First-principles data

Task: estimate the AM05 result for Pb2AgCuS2F2 (P-4m2).
Answer: effective mass of electrons 0.86 mₑ

Task: estimate the r2SCAN result for defect chalcopyrite cadmium aluminum selenide ((001) plane strained biaxially by +0.8%).
Answer: effective mass of electrons 0.21 mₑ

Task: estimate the PBEsol result for NaNbWO6 (No. 113) (+1% (001) biaxial strain, out-of-plane dimension fixed) (remark: doubtful).
Answer: effective mass of electrons 0.85 mₑ

Q: What does r2SCAN give for ScBi3Al2O9 (No. 12) (remark: doubtful)?
A: The effective mass of electrons is 0.29 mₑ.

Q: What does rSCAN give for Y2MnS4 (No. 227) (uniaxial strain ∥ [001]: +3%)?
A: The effective mass of electrons is 0.30 mₑ.

Task: estimate the LDA result for C9H3BCl4F2N2 (P-1) (remark: doubtful).
Answer: effective mass of electrons 3.53 mₑ

Task: estimate the GLLB-SC result for Cd5SnS5Se (Cm) (on the lattice of Cd5ZnS5Se).
Answer: effective mass of electrons 0.51 mₑ

Task: estimate the PBEsol+U result for caesium manganese bromide (No. 194) (+2% (0001) biaxial strain, out-of-plane dimension fixed) (remark: not the ground state).
Answer: effective mass of electrons 1.41 mₑ

Q: What does HSE06 give for Y3ScO6 (No. 146) (uniaxial strain ∥ [0001]: +0.8%)?
A: The effective mass of electrons is 0.61 mₑ.

Task: estimate the vdW-DF result for zinc metasilicate (No. 63).
Answer: effective mass of electrons 0.28 mₑ

Q: What does rVV10 give for C32H34N2O2Te2 (No. 2) (remark: doubtful)?
A: The effective mass of electrons is 2.85 mₑ.

Q: What does LDA give for C6H10S2 (No. 14) (remark: doubtful)?
A: The effective mass of electrons is 0.83 mₑ.

Task: estimate the r2SCAN result for Mg4CdHgBe2Se8 (No. 6).
Answer: effective mass of electrons 0.19 mₑ

Task: estimate the r2SCAN result for Ba2BiTaO6 (R-3) (at 6 GPa).
Answer: effective mass of electrons 0.51 mₑ

Task: estimate the rev-vdW-DF2 result for Mo3WTe8 (No. 44) (uniaxial strain ∥ [100]: -0.8%) (remark: doubtful).
Answer: effective mass of electrons 0.47 mₑ

Task: estimate the TASK result for platinum dinitride (No. 205) ((001) plane strained biaxially by -1.6%) (remark: doubtful).
Answer: effective mass of electrons 0.52 mₑ

Task: estimate the HSE06+D3 result for hafnium trisulphide (No. 11) (uniaxial strain ∥ [100]: +1.5%).
Answer: effective mass of electrons 0.59 mₑ

Q: What does SCAN+rVV10 give for Li2HgSiSe4 (No. 39)?
A: The effective mass of electrons is 0.27 mₑ.

Task: estimate the LDA result for Ba2La2O5 (No. 14) (remark: doubtful).
Answer: effective mass of electrons 0.72 mₑ

Q: What does PBEsol give for AgBiF4 (Pmn21)?
A: The effective mass of electrons is 0.61 mₑ.

Q: What does rVV10 give for C16H4Cl4N4 (P-1) (at 1.5 GPa)?
A: The effective mass of electrons is 1.83 mₑ.

Task: estimate the PBEsol result for ScGaO3 (No. 167).
Answer: effective mass of electrons 1.39 mₑ

Q: What does PBEsol+D3(BJ) give for CsNa2SbSe4 (I-42m) (+1.6% uniaxial strain along [100])?
A: The effective mass of electrons is 0.37 mₑ.

Task: estimate the revTPSS result for Cs2LaYO4 (No. 10).
Answer: effective mass of electrons 0.50 mₑ